| Crystal | Symmetry | System | Functional | Remark | A_iso(⁷⁵As) [MHz] | ⁷⁵As anisotropic hyperfine constant b (A∥ = a + 2b) [MHz] |
|---|---|---|---|---|---|---|
| zinc-blende GaAs | F-43m | Si on As's site next to a vacancy of Ga, charge -1, spin 1/2, about Cs symmetry, nucleus: As with 4 Ga at 2.45 to 2.47 Å, 4.0 Å from the atom with the most spin | r²SCAN on HSE06 geometries | this charge is never the stable one; the isotropic part lacks core polarization; in a test radical the isotropic part was over 25% off the all-electron value | 39.2 | 15.6 |